B2BaF8 (space group Fddd, No. 70) | diffusion Monte Carlo on cohesion (with LDA's fixed nodes, against r2SCAN) | DMC correction to the cohesive energy -0.02 eV atom⁻¹
As2CaO6 (space group P-31m, No. 162) | diffusion Monte Carlo on cohesion (with LDA's fixed nodes, against r2SCAN+rVV10) | DMC correction to the cohesive energy -0.12 eV atom⁻¹
B2N2Se (space group P2, No. 3) | diffusion Monte Carlo on cohesion (with LDA's fixed nodes, against r2SCAN) | DMC correction to the cohesive energy -0.01 eV atom⁻¹
Br3CCs4N (space group R3m, No. 160) | diffusion Monte Carlo on cohesion (with LDA's fixed nodes, against r2SCAN) | DMC correction to the cohesive energy 0.07 eV atom⁻¹
AsCsO3 (space group Pbcm, No. 57) | diffusion Monte Carlo on cohesion (with LDA's fixed nodes, against r2SCAN) | DMC correction to the cohesive energy 0.05 eV atom⁻¹
icosahedral boron arsenide (AsB6) | diffusion Monte Carlo on cohesion (with LDA's fixed nodes, against r2SCAN+rVV10) | DMC correction to the cohesive energy -0.23 eV atom⁻¹
CsI3Sr (space group Pnma, No. 62) | diffusion Monte Carlo on cohesion (with LDA's fixed nodes, against r2SCAN) | DMC correction to the cohesive energy 0.07 eV atom⁻¹
Be8C5Si (space group I-4m2, No. 119) | diffusion Monte Carlo on cohesion (with LDA's fixed nodes, against r2SCAN) | DMC correction to the cohesive energy -0.27 eV atom⁻¹
Ba6Br14Sr (space group R-3, No. 148) | diffusion Monte Carlo on cohesion (with LDA's fixed nodes, against r2SCAN) | DMC correction to the cohesive energy 0.08 eV atom⁻¹
BaI2 (space group Fm-3m, No. 225) | diffusion Monte Carlo on cohesion (with LDA's fixed nodes, against r2SCAN) | DMC correction to the cohesive energy 0.09 eV atom⁻¹
CsSb (space group P2_12_12_1, No. 19) | diffusion Monte Carlo on cohesion (with LDA's fixed nodes, against r2SCAN+rVV10) | DMC correction to the cohesive energy -0.14 eV atom⁻¹
NO5ScY2Zr (space group P31m, No. 157) | diffusion Monte Carlo on cohesion (with LDA's fixed nodes, against r2SCAN) | DMC correction to the cohesive energy 0.07 eV atom⁻¹